Compound & Case & Method & Remark & Result \\
\hline
single C atom inserted into amorphous Ru$_{50}$Ta$_{50}$ & in one cell, at the most stable site, with nearby atoms Ru 2.17, Ta 2.17, Ru 2.18, Ta 2.20, Ta 2.28, Ta 2.31, Ta 2.37 Å away, without zero-point energy & PBEsol on rescaled r2SCAN geometries & not checked against measurements; a learned potential made the glass & solution energy at the most stable site (per atom, from diamond) -1.03 eV \\
single H atom inserted into amorphous W$_2$N & single cell, lowest-energy site, N neighbors at 1.02, 2.17 and 2.42 Å, no ZPE & r2SCAN & not checked against measurements; the glass itself settled at a site, which makes this unsure; a learned potential made the glass & energy change per atom on dissolving from H$_2$ gas into the most stable site -0.48 eV \\
single O atom inserted into amorphous W$_4$N & one cell, most stable site, distances to neighboring W atoms 2.08, 2.09, 2.14 and 2.14 Å, without ZPE correction & r2SCAN & not checked against measurements; the glass itself settled at a site, which makes this unsure; a most stable site has a host atom moved to another place, and a lower one may have been missed; a learned potential made the glass & E$_{sol}$ (most stable site, per atom, vs. triplet O$_2$ gas) -3.06 eV \\
single O atom inserted into amorphous Ta$_2$N & ensemble average over cells, no zero-point contribution & RPBE on rescaled r2SCAN geometries & not checked against measurements; the glass itself settled at a site, which makes this unsure; a most stable site has a host atom moved to another place, and a lower one may have been missed; a learned potential made the glass & E$_{sol}$ (most stable site, per atom, vs. triplet O$_2$ gas) -3.51 eV \\
single O atom inserted into amorphous Ru$_{72}$B$_{28}$ & ensemble average over cells, no zero-point contribution & PBEsol on rescaled r2SCAN geometries & not checked against measurements; a learned potential made the glass & E$_{sol}$ (most stable site, per atom, vs. triplet O$_2$ gas) -0.62 eV \\
single N atom inserted into amorphous TaN & in one cell, at the most stable site, with nearby atoms Ta 2.05, Ta 2.07, Ta 2.16, Ta 2.22, Ta 2.34 Å away, without zero-point energy & PBEsol on rescaled r2SCAN geometries & not checked against measurements; the glass itself settled at a site, which makes this unsure; a most stable site has a host atom moved to another place, and a lower one may have been missed; a learned potential made the glass & energy change per atom on dissolving from N$_2$ gas into the most stable site -1.88 eV \\
single O atom inserted into amorphous TiN & ensemble average over cells, no zero-point contribution & RPBE on rescaled r2SCAN geometries & not checked against measurements; a most stable site has a host atom moved to another place, and a lower one may have been missed; a learned potential made the glass & E$_{sol}$ (most stable site, per atom, vs. triplet O$_2$ gas) -4.13 eV \\
single B atom inserted into amorphous MoN & in one cell, at the most stable site, with nearby atoms N 1.45, N 1.46, N 1.47, Mo 2.47, Mo 2.47, Mo 2.48 Å away, without zero-point energy & RPBE on rescaled r2SCAN geometries & not checked against measurements; a learned potential made the glass & solution energy at the most stable site (per atom, from α-rhombohedral B) 0.07 eV \\
single Cl atom inserted into amorphous Ta$_4$N$_5$ & in one cell, at the most stable site, with nearby atoms Ta 2.52, Ta 2.54, N 2.65, N 2.65, N 2.73, Ta 2.73, Ta 2.96, Ta 3.17, Ta 3.20 Å away, without zero-point energy & r2SCAN & not checked against measurements; the glass itself settled at a site, which makes this unsure; a most stable site has a host atom moved to another place, and a lower one may have been missed; a learned potential made the glass & energy change per atom on dissolving from Cl$_2$ gas into the most stable site -0.78 eV \\
single O atom inserted into amorphous Ru$_{70}$Ta$_{30}$ & ensemble average over cells, no zero-point contribution & r2SCAN & not checked against measurements; a most stable site has a host atom moved to another place, and a lower one may have been missed; a learned potential made the glass & E$_{sol}$ (most stable site, per atom, vs. triplet O$_2$ gas) -2.75 eV \\
single Cl atom inserted into amorphous Ti$_{37}$Al$_{27}$C$_{36}$ & single cell, lowest-energy site, Ti neighbors at 2.45, 2.48 and 2.57 Å, no ZPE & RPBE on rescaled r2SCAN geometries & not checked against measurements; a site's energy may be too low, if the glass itself settled; a most stable site has a host atom moved to another place, and a lower one may have been missed; a learned potential made the glass & energy change per atom on dissolving from Cl$_2$ gas into the most stable site -0.03 eV \\
single F atom inserted into amorphous W$_2$N & in one cell, at the most stable site, with nearby atoms W 2.22, W 2.26, N 2.42, N 2.47, N 2.52, W 2.58 Å away, without zero-point energy & r2SCAN & not checked against measurements; the glass itself settled at a site, which makes this unsure; a most stable site has a host atom moved to another place, and a lower one may have been missed; a learned potential made the glass & energy change per atom on dissolving from F$_2$ gas into the most stable site -3.06 eV \\
single H atom inserted into amorphous Ta$_{36}$Si$_{14}$N$_{50}$ & in one cell, at the most stable site, with nearby atoms Ta 1.85, Ta 1.86, N 2.39 Å away, without zero-point energy & r2SCAN & not checked against measurements; a learned potential made the glass & energy change per atom on dissolving from H$_2$ gas into the most stable site -0.84 eV \\
single O atom inserted into amorphous Ti$_{42}$Si$_8$N$_{50}$ & in one cell, at the most stable site, with nearby atoms Si 1.61, Ti 1.87, N 2.56 Å away, without zero-point energy & r2SCAN & not checked against measurements; a learned potential made the glass & E$_{sol}$ (most stable site, per atom, vs. triplet O$_2$ gas) -4.95 eV \\
single H atom inserted into amorphous TaN & in one cell, at the most stable site, with nearby atoms Ta 1.86, Ta 1.92, N 2.23 Å away, without zero-point energy & RPBE on rescaled r2SCAN geometries & not checked against measurements; a learned potential made the glass & energy change per atom on dissolving from H$_2$ gas into the most stable site -0.09 eV \\
single F atom inserted into amorphous TiSi & one cell, most stable site, distances to neighboring Ti atoms 2.05, 2.15, 2.16 and 2.24 Å, without ZPE correction & r2SCAN & not checked against measurements; a learned potential made the glass & energy change per atom on dissolving from F$_2$ gas into the most stable site -3.38 eV \\
single H atom inserted into amorphous Ti$_{35}$Si$_{22}$N$_{43}$ & in one cell, at the most stable site, with nearby atoms Ti 1.89, Ti 1.89, N 2.61 Å away, without zero-point energy & RPBE on rescaled r2SCAN geometries & not checked against measurements; a learned potential made the glass & energy change per atom on dissolving from H$_2$ gas into the most stable site -0.14 eV \\
single O atom inserted into amorphous WSi$_2$ & ensemble average over cells, no zero-point contribution & PBEsol on rescaled r2SCAN geometries & not checked against measurements; the glass itself settled at a site, which makes this unsure; a learned potential made the glass & E$_{sol}$ (most stable site, per atom, vs. triplet O$_2$ gas) -2.86 eV \\
single H atom inserted into amorphous Ni$_{50}$Zr$_{50}$ & ensemble average over cells, no zero-point contribution & PBEsol on rescaled r2SCAN geometries & the same calculation in r2SCAN missed its lab check on diffusion barriers; the glass itself settled at a site, which makes this unsure; a learned potential made the glass & energy change per atom on dissolving from H$_2$ gas into the most stable site -0.95 eV \\
single H atom inserted into amorphous Ti$_{35}$Al$_{15}$N$_{50}$ & ensemble average over cells, no zero-point contribution & RPBE on rescaled r2SCAN geometries & not checked against measurements; a learned potential made the glass & energy change per atom on dissolving from H$_2$ gas into the most stable site -0.40 eV \\
single C atom inserted into amorphous Ta$_{36}$Si$_{14}$N$_{50}$ & in one cell, at the most stable site, with nearby atoms Si 1.94, Si 1.95, Ta 2.12, Ta 2.15, Ta 2.47 Å away, without zero-point energy & r2SCAN & not checked against measurements; a learned potential made the glass & solution energy at the most stable site (per atom, from diamond) 0.04 eV \\
single H atom inserted into amorphous Ti$_{42}$Si$_8$N$_{50}$ & one cell, most stable site, distances to neighboring Ti atoms 2.06, 2.08, 2.16 and 2.27 Å, without ZPE correction & PBEsol on rescaled r2SCAN geometries & not checked against measurements; a learned potential made the glass & energy change per atom on dissolving from H$_2$ gas into the most stable site -0.38 eV \\
single F atom inserted into amorphous Ti$_{37}$Al$_{27}$C$_{36}$ & one cell, most stable site, distances to neighboring Ti atoms 2.06, 2.16, 2.22 and 2.31 Å, without ZPE correction & RPBE on rescaled r2SCAN geometries & not checked against measurements; the glass itself settled at a site, which makes this unsure; a site's energy may be too low, if the glass itself settled; a most stable site has a host atom moved to another place, and a lower one may have been missed; a learned potential made the glass & energy change per atom on dissolving from F$_2$ gas into the most stable site -2.94 eV \\
single F atom inserted into amorphous Ta$_2$N & single cell, lowest-energy site, Ta neighbors at 2.14, 2.16 and 2.21 Å, no ZPE & PBEsol on rescaled r2SCAN geometries & not checked against measurements; a cell of the glass isn't fully settled; a most stable site has a host atom moved to another place, and a lower one may have been missed; a learned potential made the glass & energy change per atom on dissolving from F$_2$ gas into the most stable site -4.18 eV \\